r2SCAN predicts that Li2La3In4 in C2/m has a density of states at the Fermi energy of 0.23 per eV per atom.